First-principles data

Sr4Cd3Tl (space group I4/mmm), (100) surface by r2SCAN -> γ_surf 0.56 J/m2
Ba3WO6 (space group Fm-3m) by r2SCANh -> calculated bandgap 3.95 eV